Computed values

Compound & Space group & System & Theory & Remark & Result \\
\hline
Ge$_{3}$LaOs & I4mm, tetragonal & Sn dopant on a Ge site (SnGe) (6-fold site), with 3.7% tin & GGA-PBEsol & - & electronic DOS in a window of about ±0.4 eV centered on the Fermi energy 0.370 states/eV per atom \\
Al$_{2}$BaMgZn$_{2}$ & P$\bar{3}$m1, trigonal & Ga dopant on a Zn site (GaZn), 1 of 8 replaced & PET-OMat-S (machine-learned potential) & - & ΔE$_{sub}$ -0.23 eV \\
OsAl & Pm-3m & (110) surface, 12.7 Å film & LDA & - & vacuum work function 5.19 eV \\
CoFe$_{2}$Sn & F$\bar{4}$3m, cubic & - & BEEF-vdW & - & electronic DOS in a window of about ±0.4 eV centered on the Fermi energy 0.757 states/eV per atom; spin polarization ratio near the Fermi energy -33.32 %; maximum local spin moment 2.726 μ_B \\
BaO$_{8}$ScV$_{2}$ & P$\bar{3}$m1, trigonal & neutral O vacancy (Vac$_{O}$) (1-fold site), calculated in a cell of 36 atoms & r2SCAN+rVV10 & - & electronic DOS in a window of about ±0.4 eV centered on the Fermi energy 0.408 states/eV per atom; spin polarization ratio near the Fermi energy -22.39 %; net spin magnetization integrated over the cell 0.950 μ_B; maximum local spin moment 0.147 μ_B \\
Ag$_{3}$Sc$_{4}$Zr & P4/mmm, tetragonal & Pt dopant on an Ag site (PtAg) (14-fold site), 1 of 12 replaced & r²SCAN & - & ΔE$_{sub}$ -2.29 eV \\
As$_{2}$CaLaPd$_{2}$ & P$\bar{3}$m1, trigonal & - & GGA-PBEsol & - & E$_{f}$ -1.13 eV/atom \\
Al$_{3}$BaGa$_{4}$ & P4/mmm, tetragonal & - & LDA & - & electronic DOS in a window of about ±0.4 eV centered on the Fermi energy 0.292 states/eV per atom; Hill-averaged shear modulus G$_{H}$ 37.19 GPa; Young's modulus (Voigt–Reuss–Hill average) 93.03 GPa; elastic stiffness c11 101.4 GPa; elastic stiffness c12 45.03 GPa; elastic stiffness c13 33.42 GPa \\
Ge$_{2}$YZn$_{2}$ & Cmcm, orthorhombic & (110) surface plane, 7.8-Å-thick slab & HSE & - & calculated band gap 0.00 eV \\
AgPd$_{2}$Sn$_{4}$ & R$\bar{3}$m, rhombohedral & (10$\bar{1}$1) surface plane, 3.7-Å-thick slab & r²SCAN & - & calculated band gap 0.00 eV \\
Ag$_{3}$BaSb$_{2}$ & P$\bar{1}$, triclinic & neutral Sb vacancy (VSb) (5-fold site), calculated in a cell of 24 atoms & HSE & - & electronic DOS in a window of about ±0.4 eV centered on the Fermi energy 0.197 states/eV per atom \\
AgIn$_{5}$Ni$_{2}$Pd$_{2}$ & P3m1, trigonal & (11$\bar{2}$0) surface plane, 8.8-Å-thick slab & optPBE-vdW & doubtful: it includes the strain energy of another functional's geometry & surface energy σ 0.89 J m⁻² \\